Calculated properties

Within DFT-PBEsol, PbGd2NiO5 [Immm] is found to have a crystallographic density Dx of 9.156 g/cc, a ⟨dNN⟩ of 2.176 Å, an a-axis length of 3.753 Å, a lattice constant b of 5.728 Å, a lattice constant c of 11.14 Å and a Pb-site bond length averaged over the 10 nearest neighbours of 2.879 Å.